Calculated properties

Q: What does r²SCAN+rVV10 give for CsVPS₅ (P1̄, triclinic)?
A: The mean atomic volume is 25.7 A^3/atom.